{"compound": "Sb_2 on single-layer WSe2", "system": "lowest form found, unreacted with the surface", "method": "rev-vdW-DF2", "remark": "the same calculation in r2SCAN+rVV10 missed its lab check", "binding energy per atom against isolated adatoms (positive if bound) [eV]": 1.53, "energy to detach one atom as an isolated adatom [eV]": 3.06, "binding energy per atom against free atoms (positive if bound) [eV]": 1.83}
{"compound": "clean Ru(0001) surface", "system": "band of the scissor of NH2 bonded to N and Ru (one mode per cell) at the reacting site after the step N2H4 → NHNH2* + H* (N2H4 dissociates at a bond to H), 1.0 nm² cell", "method": "PBEsol", "remark": "such values missed their lab check in r2SCAN+rVV10; the product may have lower forms", "harmonic wavenumber [cm-1]": 1520}
{"compound": "amorphous Si3N4 with 4.3 F and 4.3 NH per nm²", "system": "reaction F* + HfCl4 → Cl* + HfFCl3, 1.16 nm² cell", "method": "rev-vdW-DF2//r2SCAN+rVV10", "remark": "r2SCAN+rVV10 missed its lab check on barriers; its edge-sharing tetrahedra may be unusually reactive; one patch of a glass that a learned potential made; the slab has a lower form", "activation barrier (from the adsorbed state) [eV]": 1.09, "transition-state energy (relative to the separated reactants) [eV]": 0.29}
{"compound": "hydroxylated m-ZrO2(-111) slab carrying 4.5 bridging OH per nm²", "system": "reaction HfCpCl3 → Hf(C5H5)Cl2* + Cl* (HfCpCl3 = trichloro(cyclopentadienyl)hafnium), 1.33 nm² cell", "method": "optB88-vdW//r2SCAN+rVV10", "remark": "r2SCAN+rVV10 missed its lab check on barriers; includes a rearrangement of the surface", "activation barrier (from the adsorbed state) [eV]": 0.74}